r2SCAN meta-GGA run on F solute at the (10-12)[1-210] STGB in hcp Ru, Ru-site substitution, solute areal density 2.92 nm⁻² finished: d_min(F-Ru) = 2.09 Å, Bader-analysis charge state of the fluorine solute (negative = electrons gained) = -0.69 e, expansion normal to the boundary relative to the clean boundary = -0.08 Å